First-principles data

formula	space group	system	functional	net magnetization [μB/atom]
tetragonal Co₈Al (001) surface	I4/mmm	7.0-Å-thick slab	r2SCAN+rVV10	1.6
rhombohedral Mn₃N₂ (manganese(II) nitride)	R3̄c	-	r2SCAN	1.8